Calculated properties

| crystal | symmetry | case | theory | remark | result |
|---|---|---|---|---|---|
| Mo(110) (clean surface) | - | MoCl5 adsorbed on a full inhibitor layer of trichloro(propyl)silane (bound by Si(nPr)Cl3 → SiC3H7* + 3 Cl*; 2.0 per nm²), 10 Pa gas pressure, 1.54 nm² cell | transition-state theory on optB88-vdW//r2SCAN+rVV10 | not checked against measurements; the inhibitors move aside, over an unknown barrier; with estimated vibrations | log10(θ) at adsorption-desorption equilibrium for the intact molecule, 400 °C, reactions ignored -1.2 |
| Si monovacancy on the mixed Si–Ti termination of C49-type TiSi2(001) | - | ideal truncation of the bulk crystal | PBEsol + transition-state theory with r2SCAN vibrations | the same calculation in r2SCAN missed its lab check on pure metals' adatoms; this ideal face wouldn't be stable in equilibrium | log₁₀(D∥ / cm² s⁻¹) of the defect at 300 °C, parallel to [100] -10.9; log10 of the surface diffusion coefficient for mass transport times layer thickness, δD_s in cm³/s, at 100 °C along [100] for the stoichiometric crystal -37.2; log10 of the surface diffusion coefficient for mass transport times layer thickness, δD_s in cm³/s, at 300 °C along [100] for the stoichiometric crystal -27.7; log10 of the surface diffusion coefficient for mass transport times layer thickness, δD_s in cm³/s, at 400 °C along [100] for the stoichiometric crystal -25.1 |
| M-phase (P21/c) Hf0.5Zr0.5O2 (001) film with 2 layers of metal ions and vacuum on both sides | - | clean surfaces, Hf and Zr occupying alternate lattice planes | r2SCAN+rVV10 | not checked against measurements; it may have no barrier to the lower form; only metastable | tensile surface stress along the 5.11 Å in-plane lattice vector (compression negative) 2.28 N/m; transverse surface stress (90° to the 5.11 Å cell axis, tensile > 0) 1.61 N/m; absolute off-diagonal component of the surface stress tensor, with one axis along the 5.11 Å cell edge 1.57 N/m |
| amorphous In-Zn oxide (In:Zn = 2:1) | - | O atom (bonded to 2 In and 1 Zn; 3.22 Å from the defect) at an O vacancy (charge +2; the missing O was bonded to 3 In and 1 Zn; nearest metals Zn at 1.9 Å, In at 2.1 Å, In at 2.4 Å, In at 2.9 Å and In at 3.3 Å) | r²SCAN | not checked against measurements; a learned potential made the glass; includes a lasting rearrangement of the glass; without the cell's charged background, about 0.2 eV higher per unit of positive charge; with the core hole its sign may differ | initial-state O 1s core-level shift (CLS) from the mean O binding energy in the defect-free film -0.01 eV; ΔEB(O 1s, initial state) with respect to the same site in the defect-free cell 0.34 eV |
| amorphous oxide with a metal composition of In:Ga:Zn = 3:1:2 | - | Zn atom (bonded to 4 O; 3.75 Å from the defect) at an O vacancy (charge 0; the missing O was bonded to 3 In; nearest metals In at 1.3 Å, In at 1.9 Å, In at 2.6 Å, In at 3.6 Å and Zn at 3.8 Å) | r²SCAN | not checked against measurements; a learned potential made the glass; with the core hole its sign may differ | initial-state Zn 1s core-level shift (CLS) from the mean Zn binding energy in the defect-free film 0.18 eV; ΔEB(Zn 1s, initial state) with respect to the same site in the defect-free cell -0.03 eV |
| Mg-Zr co-doped wurtzite AlN with 16.7% Mg and 16.7% Zr on the cation sites | - | (0001) film, +3% biaxial strain, one Al32Mg8Zr8N48 SQS, single-domain | LDA | not checked against measurements | e33 piezoelectric coefficient 3.82 C m⁻²; e31 piezoelectric coefficient -0.73 C m⁻²; e15 piezoelectric coefficient -0.14 C m⁻²; piezoelectric modulus e31,f of a laterally clamped film -4.27 C m⁻² |
| 4H-silicon carbide | P6_3mc | Sb atom occupying a C lattice site, 4H structure, h site of the C sublattice, defect charge +1, 1 × 10^20 defects per cm³, scattering by free carriers omitted, mean over directions | r2SCAN + T-matrix and Boltzmann transport | this method missed its lab check on dopants that give free carriers; the defect's scattering is probably a little low | κL (300 K, defect IFC perturbation only) 287 W m-1 K-1 |
| free pair of neutral ruthenium and rhenium atoms | - | lowest-energy electronic solution found, head-on encounter, energy as ECM | scalar-relativistic CCSD(T) | not checked against measurements; lacks spin-orbit coupling, which matters here | internuclear separation at closest approach for E = 10 eV 1.540 angstrom; internuclear separation at closest approach for E = 30 eV 1.378 angstrom |
| wurtzite AlN | P63mc | C on N's site, charge 0, spin 1/2, about Cs symmetry, nucleus: N with 4 Al at 1.89 to 1.92 Å, 3.01 Å from the atom with the most spin, mean of 2 alike | r2SCAN on HSE06 geometries | - | ¹⁴N quadrupole coupling constant e²qQ/h 0.26 MHz; N↑ − N↓ in the atom's Voronoi cell 0.052 electrons |
| bare α-Al2O3(0001) | - | C atom (bonded to 3 H and N; one of 4 alike) of intact adsorbed Zr(NEtMe)4, coverage 0.73 per nm² | r2SCAN ΔSCF on r2SCAN+rVV10 geometries | its lab check passed, but had no case like this | C 1s XPS peak position on a binding-energy scale zeroed at the adsorbate-free surface's vacuum level and calibrated with one measured line 290.49 eV |
| amorphous InGaZnO4 of low density (5.24 g/cm³) | - | O atom (bonded to 3 In at 2.05 to 2.13 Å), defect-free, quenched sample 8 | r²SCAN | such values missed their lab check; a learned potential made the glass | ¹⁷O quadrupole coupling constant (C_Q) 5.66 MHz; EFG asymmetry parameter η 0.29 |
| Li2AgAl | F-43m | - | PBEsol + Boltzmann transport with electron-phonon scattering | the same calculation in r2SCAN missed its lab check on Hall coefficients for a constant mean free path | low-field ordinary Hall constant at 295 K (positive if hole-like) 0.894 ×10⁻¹⁰ m³/C; Hall mobility limited by electron-phonon scattering at T = 295 K 14 cm²/(V s) |
| gas-phase reaction Al(CH3)3 + Si(NH2)4 → Al(NHSi(NH2)3)(CH3)2 + CH4 | - | second reactant: a molecular model of an amino group; surface modeled: silicon nitride | ωB97X-D3(BJ) | the new group bends back onto the metal, which a surface may not allow | S(products) − S(reactants) at 298 K and 1 bar -32.5 J/(mol K); ZPE contribution to the enthalpy of reaction 3.2 kJ/mol |
| [Ir(NH3)4(H2O)2]⁴⁺ in aqueous solution | - | octahedral, one unpaired electron | ωB97M-V/SMD//B3LYP-D4 with 12 explicit outer waters | - | total IAO charge on the outer water molecules 1.44 e |
| Si-terminated IrSi(011) surface with adsorbed Cl atoms (lattice axes b < a < c) | - | lateral cell area: 1.57 nm² | r2SCAN+rVV10//rev-vdW-DF2 | not checked against measurements; the surface itself rearranges; may be far too high, as forms that rebuild the surface were set aside | mean formation energy per adsorbate at 12.7 per nm², against Cl2(g) -1.39 eV; mean formation energy per adsorbate at 13.3 per nm², against Cl2(g) -1.29 eV |
| gas-phase reaction NbCl5 + NH3 → NbCl4(NH2) + HCl | - | - | r2SCAN-D4//PBE0-D3(BJ) | not checked against measurements; the barrier from the reactants' complex may be much higher | HTS − ΣH(separated reactants) at 298 K, one step 25.3 kJ/mol |
| amorphous oxide with a metal composition of In:Ga:Zn = 1:2:1 | - | O atom (bonded to 1 In and 2 Ga; 3.63 Å from the defect) (the lower in coupling of 2 such) at an O vacancy holding two H (charge 0; as two H on metals; the missing O was bonded to 1 Ga and 3 Zn; nearest metals Zn at 1.7 Å, Zn at 1.9 Å, Zn at 1.9 Å, Ga at 2.4 Å and In at 3.5 Å) | HSE06 on r2SCAN geometries | such values missed their lab check; a learned potential made the glass; includes a lasting rearrangement of the glass | ¹⁷O quadrupole coupling constant (C_Q) 6.13 MHz |
| *CH2CHC(CCH)CHC + *O → *CHCHC(CCH)CHC + *OH on Ru(10-15) | - | - | harmonic transition-state theory on optB88-vdW//rev-vdW-DF2 | the same calculation in rev-vdW-DF2 missed its lab check on barriers | log10 k_fwd (s⁻¹ per site, unit coverages) at 200 °C -4.7; log10 k_fwd (s⁻¹ per site, unit coverages) at 300 °C -1.6; log10 k_fwd (s⁻¹ per site, unit coverages) at 400 °C 0.7; base-10 logarithm of the per-site reverse rate constant in s⁻¹ at 300 °C and unit coverages 1.2 |
| hydroxylated m-HfO2(-111) (2.3 terminal OH nm⁻², 2.3 bridging OH nm⁻²) | - | reaction O-Hf(NEt2)3* + H2O → O-Hf(NEt2)2(OH)* + HNEt2 (co-reactant's ligand exchange; following O-H* + Hf(NEt2)4 → O-Hf(NEt2)3* + HNEt2; the grafted Hf is bonded to two O of the surface), lateral cell area of 1.31 nm² | r2SCAN+rVV10 | - | Hf-O internuclear distance across the new bond in the optimized product structure 2.06 angstrom |
| near-interfacial nitrogen vacancy in the Si4O5N2/Si(001) system | - | 4.1 Å from interface 1 on the amorphous Si4O5N2 side, bonded to 3 Si atoms, EF at the valence-band top of Si, relative to molecular N2 | HSE06 | one site in one model; the defect moves or rebonds away from this site; not checked against measurements | formation energy (q = -1) 5.53 eV |
| Cu(111) (clean surface) | - | reaction CF3C2H4SH → C3H4F3S* + H* (by C-H scission), 10 Pa gas pressure, 0.88 nm² cell | transition-state theory on optB88-vdW//r2SCAN+rVV10 | r2SCAN+rVV10 missed its lab check on sticking probabilities; assumes that the H is carried off; with estimated vibrations | log10 of the net turnover frequency in s⁻¹ at 150 °C, neglecting competing reactions -8.9; log10 of the net turnover frequency in s⁻¹ at 250 °C, neglecting competing reactions -7.3; log10 of the net turnover frequency in s⁻¹ at 350 °C, neglecting competing reactions -6.2; log10 of the net turnover frequency in s⁻¹ at 450 °C, neglecting competing reactions -5.3 |
| amorphous Ta2O5 with 4.7 OH per nm² | - | reaction O-H* + HfCp2Cl2 → O-Hf(C5H5)2Cl* + HCl (HfCp2Cl2 = dichlorobis(cyclopentadienyl)hafnium), 1.27 nm² cell | rev-vdW-DF2//r2SCAN+rVV10 | r2SCAN+rVV10 missed its lab check on barriers; one patch of a glass that a learned potential made; the slab has a lower form | Ea from the adsorbed state 0.64 eV; apparent barrier (transition state vs. separated reactants) -0.63 eV |
| amorphous In-Ga mixed oxide with a molar In-to-Ga ratio of 3:1 | - | O atom (bonded to 4 In; 2.67 Å from the defect) at interstitial H (charge +1; as a hydroxyl; nearest metals In at 2.5 Å, In at 2.6 Å, In at 2.8 Å, In at 2.9 Å and In at 2.9 Å) | r²SCAN | not checked against measurements; a learned potential made the glass; without the cell's charged background, about 0.2 eV higher per unit of positive charge; with the core hole its sign may differ | initial-state O 1s core-level shift (CLS) from the mean O binding energy in the defect-free film -0.02 eV; ΔEB(O 1s, initial state) with respect to the same site in the defect-free cell 0.11 eV |
| monoclinic (P21/c) Hf0.5Zr0.5O2 with Gd on 6.25% of cation sites and F on 3.12% of anion sites | - | zero stress, one Hf15Zr15Gd2O62F2 special quasirandom structure (SQS) | r²SCAN | not checked against measurements | tr(ε∞)/3 4.60 |
| aqueous cleavage of the Sb-O bond of Sb(OH)2-OSb(OH)2 (a cluster model of the native oxide of a III-V compound of Sb) by HF with H3O⁺ | - | 3 more waters included explicitly, 1 mol dm⁻³ etchant with its components already associated, proceeds associatively | ωB97M-V/C-PCM//B3LYP-D4 | this method missed its lab check | reactant-complex free energy at 25 °C, referenced to the free reactants 40.6 kJ/mol; Gibbs free energy of the first intermediate (adduct) relative to the separated reactants at 25 °C -8.4 kJ/mol; relative Gibbs energy of the adduct INT2 (25 °C, separated reactants as zero) 11.0 kJ/mol; Gibbs free energy change from the separated reactants to the product complex at 25 °C -13.8 kJ/mol |
| the gas-phase reaction MoCl5(NH2Me) → MoCl5 + MeNH2 | - | - | a collision-limit estimate on ωB97M(2)//PBE0-D3(BJ) | not checked against measurements | log10 of the upper limit to the high-pressure-limit rate constant (s⁻¹) at 200 °C 4.7; log10 of the upper limit to the high-pressure-limit rate constant (s⁻¹) at 300 °C 7.1; log10 of the upper limit to the high-pressure-limit rate constant (s⁻¹) at 400 °C 8.7 |
| Si(110) covered with hydrogen except at the reacting site | - | gain peak (mostly the Ge-H stretch of GeH bonded to Si) in the infrared difference spectrum (after less before, reacting groups only, field normal to the surface, 20 cm-1 line width) of the step GeH3* → GeH* + H2(g) (at two bonded surface atoms (Si-GeH3 and Si-H)), A_cell = 1.3 nm² | r2SCAN+rVV10 | the product may have lower forms | harmonic frequency 1950 cm⁻¹ |
| 3C-SiC (F-43m) with Ga on 6.25% of the Si sites (3.0×10²¹ cm⁻³) | - | periodic array of neutral dopants, at the undoped r2SCAN lattice, no spin-orbit coupling | LAK on r2SCAN geometries | not checked against measurements; the mass is rough, as the band is strongly mixed | relative band velocity at EF (doped/undoped, with the dopant-array band-folding correction) 0.96 |
| aqueous cleavage of the Si-H bond of Si(OSiH3)(SiH3)(OH)-H (a cluster model of silicon with oxygen) by HF2⁻ | - | 3 extra explicit H2O, [etchant] = 1 M, associative pathway | ωB97M-V/SMD//B3LYP-D4 | this method missed its lab check | reactant-complex free energy at 25 °C, referenced to the free reactants 18.7 kJ/mol; Gibbs free energy of the first transition state (Si-F bond formation) relative to the separated reactants at 25 °C 40.9 kJ/mol; G_rel of the intermediate (adduct, 25 °C, separated reactants as reference) 25.4 kJ/mol; G_rel of the second TS (Si–H bond rupture with H transfer, 25 °C, zero at the isolated reactants) 42.9 kJ/mol; Gibbs free energy change from the separated reactants to the product complex at 25 °C -84.9 kJ/mol |
| H loss from cyclic CCHCHCHCH* to cyclic CCCHCHCH* and adsorbed H on Al-terminated Al3Ta(110) | - | - | harmonic transition-state theory on r2SCAN+rVV10//rev-vdW-DF2 | the same calculation in rev-vdW-DF2 missed its lab check on barriers | log10 kf(200 °C) in s⁻¹ 1.6; log10 kf(300 °C) in s⁻¹ 3.6; log10 kf(400 °C) in s⁻¹ 5.0; base-10 logarithm of the per-site reverse rate constant in s⁻¹ at 300 °C and unit coverages 7.2 |
| amorphous oxide with a metal composition of In:Ga:Zn = 4:2:3 | - | melt-quench model no. 6, without defects | r2SCAN ΔSCF | such values missed their lab check; a learned potential made the glass | shift in the average binding-energy separation (O 1s minus In 3d) with respect to crystalline In2O3 0.11 eV; shift of the average ΔBE (O 1s − Ga 2p) from its value in crystalline β-Ga2O3 -0.28 eV; shift in the average binding-energy separation (O 1s minus Zn 2p) with respect to crystalline ZnO -0.25 eV |
| amorphous oxide with a metal composition of In:Ga:Zn = 1:3:6 | - | Ga atom (neighbours O at 1.83, 1.88 and 1.94 Å; H at 1.57 Å; nearest metal Zn at 3.04 Å; 1.57 Å from the defect) at an O vacancy holding one H (charge -1; as H on metal; the missing O was bonded to 1 Ga and 3 Zn; nearest metals Zn at 1.4 Å, Zn at 1.4 Å, Zn at 1.6 Å, Zn at 3.4 Å and Zn at 3.4 Å) | LAK ΔSCF on r2SCAN geometries | not checked against measurements; a learned potential made the glass; metals trap two of the electrons, and in HSE06 such forms are almost never as stable as charge +1; without the cell's charged background, about 0.2 eV higher per unit of positive charge | ΔEB(Ga 2p) with respect to the pristine-film Ga average -0.27 eV |